Computed values

HSE06+D3 run on potassium metaarsenate [P2_12_12_1] finished: maximum phonon frequency ω_max at Γ (HSE06, no NAC) = 980 cm^-1, HSE06-calculated ratio of the strongest infrared line's strength to the summed strength of all lines = 19 %, integrated molar absorption coefficient of the strongest IR line at the HSE06 level = 377 km/mol per formula unit, summed intensity of all IR-active modes per unit volume with the HSE06 hybrid functional = 23.13 km/mol per Å³, HSE06 frequency of the most intense IR mode = 734 cm^-1
r²SCAN+U run on SrV2O6 [C2/c] finished: elastic shear modulus = 11 GPa, elastic modulus = 29 GPa
DFT (r2SCAN) run on NiLa3Si3 [Imm2] finished: TD-DFT optical penetration depth δp at λ = 30.4 nm = 41.3 nm, TD-DFT optical penetration depth δp at λ = 58.4 nm = 14.6 nm, TD-DFT reflectivity R at λ = 30.4 nm = 0.89 %, TD-DFT reflectivity R at λ = 58.4 nm = 2.8 %, ratio of the absorption depth at 30.4 nm to that at 58.4 nm = 2.8
r²SCAN+rVV10 run on chalcopyrite magnesium germanium phosphide finished: compression modulus = 73 GPa
DFT (r2SCAN) run on Co4N [Pm-3m] finished: mass per unit volume = 8.16 g/cc, decomposition energy ΔEd (compound minus competing phases) = 94 meV atom⁻¹, cohesive energy per atom = 4.65 eV atom⁻¹, density of states at the Fermi energy = 0.98 per eV per atom
Boltzmann equation in the hybrid HSE06 run on potassium trisulfide [Cmc2_1] finished: κC/(κP + κC) at 300 K (phonon BTE, HSE06) = 27.67 %, lattice thermal conductivity anisotropy ratio κ_max/κ_min at 300 K (BTE, HSE06) = 1.24, HSE06 Boltzmann-transport lattice thermal conductivity κl along the poorest-conducting direction at 300 K = 0.59 W/mK, avg. phonon linewidth/frequency (300 K, BTE, HSE06) = 6.70 %, average lattice thermal conductivity at 300 K (HSE06) = 0.674 W/mK
an optimally tuned hybrid with spin-orbit coupling run on AlCd2AgSe4 [I-42m] finished: computed band gap = 2.3 eV
DFT (r2SCAN) run on Au3Ag5 [Cmmm], (110) surface finished: E_surf = 1.1 J/m²
DFT (r2SCAN) run on Al2Ca4Si2O11 [C2], (20-1) surface finished: E_surf = 1.0 J/m²
DFT (r2SCAN) run on PtSmGe [Pnma] finished: minimum eigenvalue of the electron-phonon resistivity tensor ρe-ph at 300 K = 33.89 micro-ohm cm
r²SCANh run on β-HfB2O5 finished: computed smallest direct band-gap energy Eg,dir = 6.11 eV, computed band gap including spin-orbit coupling = 5.97 eV, mass per unit volume = 6.89 g/cc, decomposition energy ΔEd (compound minus competing phases) = -30 meV atom⁻¹
DFT (r2SCAN) run on Sc4TeS5 [C2/m] (remark: without scattering by electrons) finished: lattice thermal conductivity along the a axis at 300 K from the Boltzmann transport equation with r2SCAN = 3.64 W/mK, κ_lat,b (300 K, BTE, r2SCAN) = 6.81 W/mK, c-axis lattice thermal conductivity at 300 K from the Boltzmann transport equation with r2SCAN = 2.66 W/mK, r2SCAN-BTE orientationally averaged lattice thermal conductivity at 300 K in the isotopically pure limit = 4.29 W/mK, LTC in the direction of easiest heat flow at 300 K from the phonon Boltzmann equation at the r2SCAN level = 6.81 W/mK
a fit to the RPA's screening (on r²SCAN's bands) run on strontium samarium oxide [Fd-3m] finished: range-separation parameter μ = 1.31 Å⁻¹
Boltzmann transport at a constant relaxation time (r²SCAN's bands fitted to HSE06's, with spin-orbit coupling) run on VBa4N4 [P-1], temperature: 600, bands: hse06 finished: S (undoped, T = 600 K) = -45 uV/K
DFT-PBEsol run on VTi2ZnN2 [P6_3/mmc] finished: V/N = 11 Å³/atom
hybrid DFT (HSE06) run on ordered Mg0.75Zn0.25O [Pm-3m] finished: computed smallest direct band-gap energy Eg,dir = 5.37 eV